Computed values

PET-MAD-S 1.6 (machine-learned potential) predicts that Ag<sub>8</sub>In (I4/mmm) (remark: without LO-TO splitting) has a highest optical phonon frequency at Γ of 138 cm⁻¹.